When Ta3CN2 (No. 189) is calculated with r2SCAN+D3(BJ)-ATM, the volume per atom is 10.9 Å^3/atom.
When MgAuZn2Se4 (No. 121) is calculated with LDA, the density of states within about 0.2 eV of the Fermi energy is 0.595 states/eV per atom.
We ran r²SCAN on Zn5S3Se2 (C2) and found that its mean electronic dielectric constant ε_∞ is 5.819 and its direction-averaged n(0) is 2.412.
When CaZn5O6 (C222) is calculated with PBEsol, the E_form is -1.68 eV/atom.
We ran rVV10 on VMoSe3Te (No. 156) and found that its density of states within about 0.2 eV of the Fermi energy is 0.299 states/eV per atom, its degree of spin polarisation around E_F is -63.75 %, its G_H is 25.31 GPa, its Young's modulus (Voigt–Reuss–Hill average) is 63.82 GPa, its single-crystal elastic constant C11 is 133.3 GPa and its single-crystal elastic constant C12 is 37.54 GPa.
When InAl4As4Sb (I-4m2) is calculated with r²SCAN, the lowest zone-center optical phonon frequency (negative if imaginary) is 55.63 cm-1, the mean electronic dielectric constant ε_∞ is 9.345 and the direction-averaged n(0) is 3.057.
When LiGaC (No. 216) (in the LiAlC lattice) is calculated with LDA, the calculated minimum direct band gap is 2.202 eV.
We ran DD-r2SCANH on tin(IV) oxide (SnO2) (No. 72) and found that its calculated E_gap is 4.61 eV. Experiment gives SnO2 (P42/mnm) a band gap of 3.7 eV (n-type).